DFT results

BaAu₂Zn in No. 62 / r²SCAN / field gradient Vzz (Ba) 4.91 ×10²¹ V/m² / field gradient's asymmetry (Ba) 0.82 / quadrupole coupling size (Ba) 28.0 MHz / highest NQR line (Ba) 15.5 MHz / field gradient Vzz (Zn) 6.93 ×10²¹ V/m² / field gradient's asymmetry (Zn) 0.19
Cs₂SnBr₂F₄ in No. 139 / r2SCAN+rVV10 / field gradient Vzz (Br) 33.3 ×10²¹ V/m² / field gradient's asymmetry (Br) 0.00 / quadrupole coupling size (Br) 249 MHz / highest NQR line (Br) 124 MHz / field gradient Vzz (F) 10.4 ×10²¹ V/m² / field gradient's asymmetry (F) 0.12
AgTe2S4 in C2/m / r2SCAN+rVV10 / field gradient Vzz (Ag) 16.6 ×10²¹ V/m² / field gradient's asymmetry (Ag) 0.60
K₂NpTa₃O₁₂ in No. 166 / r²SCAN / field gradient Vzz (K) 0.90 ×10²¹ V/m² / field gradient's asymmetry (K) 0.00 / quadrupole coupling size (K) 1.31 MHz / highest NQR line (K) 0.655 MHz / field gradient Vzz (Np) 0.41 ×10²¹ V/m² / field gradient's asymmetry (Np) 0.00
SrNi₅Si₃ in No. 63 / r²SCAN / field gradient Vzz (Sr) 1.79 ×10²¹ V/m² / field gradient's asymmetry (Sr) 0.45 / quadrupole coupling size (Sr) 13.2 MHz / highest NQR line (Sr) 2.17 MHz
Mg₂Zn₂Ga₇ in No. 12 / r²SCAN / field gradient Vzz (Mg) 0.69 ×10²¹ V/m² / field gradient's asymmetry (Mg) 0.94 / quadrupole coupling size (Mg) 3.32 MHz / highest NQR line (Mg) 0.888 MHz / field gradient Vzz (Zn) 2.06 ×10²¹ V/m² / field gradient's asymmetry (Zn) 0.27
ZnZrF₆ (zinc hexafluorozirconate) in No. 225 / r²SCAN / field gradient Vzz (Zn) 0.00 ×10²¹ V/m² / field gradient Vzz (Zr) 0.00 ×10²¹ V/m² / field gradient Vzz (F) 7.62 ×10²¹ V/m² / field gradient's asymmetry (F) 0.00
AgInTeS in I212121 / r2SCAN+rVV10 / field gradient Vzz (Ag) -5.18 ×10²¹ V/m² / field gradient's asymmetry (Ag) 0.20 / field gradient Vzz (In) -2.03 ×10²¹ V/m² / field gradient's asymmetry (In) 0.80 / quadrupole coupling size (In) 38.0 MHz / highest NQR line (In) 5.98 MHz
LiCuInF₆ in No. 102 / r2SCAN+U / field gradient Vzz (Li) -0.10 ×10²¹ V/m² / field gradient's asymmetry (Li) 0.06 / quadrupole coupling size (Li) 0.097 MHz / highest NQR line (Li) 0.048 MHz / field gradient Vzz (Cu) 30.9 ×10²¹ V/m² / field gradient's asymmetry (Cu) 0.20
Fe₄Ni₁₅Cu in No. 123 / r²SCAN / field gradient Vzz (Cu) 0.22 ×10²¹ V/m² / field gradient's asymmetry (Cu) 0.00 / quadrupole coupling size (Cu) 1.17 MHz / highest NQR line (Cu) 0.583 MHz
LaYFe2Ge4 in Pm / r²SCAN / field gradient Vzz (La) 1.87 ×10²¹ V/m² / field gradient's asymmetry (La) 0.72 / quadrupole coupling size (La) 9.31 MHz / highest NQR line (La) 1.89 MHz / field gradient Vzz (Y) 1.52 ×10²¹ V/m² / field gradient's asymmetry (Y) 0.69
Li2AlF5 in Cmcm / r²SCAN / field gradient Vzz (Li) -0.071 ×10²¹ V/m² / field gradient's asymmetry (Li) 0.24 / quadrupole coupling size (Li) 0.069 MHz / highest NQR line (Li) 0.035 MHz / field gradient Vzz (Al) 1.52 ×10²¹ V/m² / field gradient's asymmetry (Al) 0.21
CaLa₅P₆ in No. 12 / r2SCAN+rVV10 / field gradient Vzz (Ca) 0.05 ×10²¹ V/m² / field gradient's asymmetry (Ca) 0.70 / quadrupole coupling size (Ca) 0.046 MHz / highest NQR line (Ca) 0.009 MHz
CaLaIn₂ in No. 123 / r²SCAN / field gradient Vzz (Ca) 0.62 ×10²¹ V/m² / field gradient's asymmetry (Ca) 0.00 / quadrupole coupling size (Ca) 0.617 MHz / highest NQR line (Ca) 0.132 MHz / field gradient Vzz (La) -6.71 ×10²¹ V/m² / field gradient's asymmetry (La) 0.00
PdAgSn in No. 129 / r²SCAN / field gradient Vzz (Pd) -1.65 ×10²¹ V/m² / field gradient's asymmetry (Pd) 0.00 / quadrupole coupling size (Pd) 26.4 MHz / highest NQR line (Pd) 7.92 MHz / field gradient Vzz (Ag) -4.51 ×10²¹ V/m² / field gradient's asymmetry (Ag) 0.00
Y₃AuSe₂ in No. 71 / r2SCAN+rVV10 / field gradient Vzz (Se) -0.36 ×10²¹ V/m² / field gradient's asymmetry (Se) 0.86
Zr₆TiAl₅ in No. 71 / r²SCAN / field gradient Vzz (Ti) -1.41 ×10²¹ V/m² / field gradient's asymmetry (Ti) 0.37 / quadrupole coupling size (Ti) 8.40 MHz / highest NQR line (Ti) 1.77 MHz
L12 Mn3Sb in Pm-3m / r²SCAN / field gradient Vzz (Mn) 3.98 ×10²¹ V/m² / field gradient's asymmetry (Mn) 0.99 / quadrupole coupling size (Mn) 31.7 MHz / highest NQR line (Mn) 8.41 MHz / field gradient Vzz (Sb) 4.57 ×10²¹ V/m² / field gradient's asymmetry (Sb) 0.00
Ra2La(CO3)3F in P21/m / r²SCAN / field gradient Vzz (La) -5.69 ×10²¹ V/m² / field gradient's asymmetry (La) 0.36 / quadrupole coupling size (La) 28.3 MHz / highest NQR line (La) 5.99 MHz / field gradient Vzz (F) 1.31 ×10²¹ V/m² / field gradient's asymmetry (F) 0.76
CsFeF₃ in No. 65 / r2SCAN+U / field gradient Vzz (Cs) -1.97 ×10²¹ V/m² / field gradient's asymmetry (Cs) 0.03 / quadrupole coupling size (Cs) 0.164 MHz / highest NQR line (Cs) 0.035 MHz / field gradient Vzz (Fe) 21.1 ×10²¹ V/m² / field gradient's asymmetry (Fe) 0.06
NiCuSi in P21/m / r²SCAN / field gradient Vzz (Ni) 1.58 ×10²¹ V/m² / field gradient's asymmetry (Ni) 0.90 / quadrupole coupling size (Ni) 6.17 MHz / highest NQR line (Ni) 3.47 MHz / field gradient Vzz (Cu) -2.77 ×10²¹ V/m² / field gradient's asymmetry (Cu) 0.04
FeNi2PdPt in P21/m / r²SCAN / field gradient Vzz (Fe) -0.90 ×10²¹ V/m² / field gradient's asymmetry (Fe) 0.30 / field gradient Vzz (Pd) 1.32 ×10²¹ V/m² / field gradient's asymmetry (Pd) 0.68 / quadrupole coupling size (Pd) 21.1 MHz / highest NQR line (Pd) 5.88 MHz
Ba4YCu3O9 in Pm-3n / r²SCAN / field gradient Vzz (Ba) -6.89 ×10²¹ V/m² / field gradient's asymmetry (Ba) 0.00 / quadrupole coupling size (Ba) 39.3 MHz / highest NQR line (Ba) 19.6 MHz / field gradient Vzz (Y) 0.00 ×10²¹ V/m² / field gradient Vzz (Cu) 5.98 ×10²¹ V/m²
Sc₂Ru₂Al in No. 71 / r²SCAN / field gradient Vzz (Sc) -3.57 ×10²¹ V/m² / field gradient's asymmetry (Sc) 0.06 / quadrupole coupling size (Sc) 19.0 MHz / highest NQR line (Sc) 4.07 MHz / field gradient Vzz (Ru) -11.3 ×10²¹ V/m² / field gradient's asymmetry (Ru) 0.40